{"compound": "beta-silicon nitride", "space_group": "P6_3/m", "system": "Ir_i, S = 1/2 center with charge -2 and symmetry close to C_3h", "method": "DD-PBE0 on HSE06 geometries", "remark": "this charge is never the stable one", "total spin population on the Ir atoms [electrons]": 0.36, "total spin population on the N atoms [electrons]": 0.48, "total spin population on the Si atoms [electrons]": 0.16}